Computed values

PBEsol ΔSCF on r2SCAN+rVV10 geometries predicts that a surface Mg atom (bonded to 5 O, and to F of the adsorbate; level with the adsorbate-free surface's top heavy atom) beside intact adsorbed hexafluoroacetylacetone (enol) on clean MgO(100) (surface concentration Γ = 0.71 nm⁻²) (remark: its lab check passed, but had no case like this; its calibration, in a metal, may not carry over; at best metastable, as a reacted form is lower; a bond of the surface opens) has a Mg 2p3/2 core-level binding energy (CLBE, from the surface's pre-adsorption vacuum level, aligned to one measured peak) of 53.99 eV.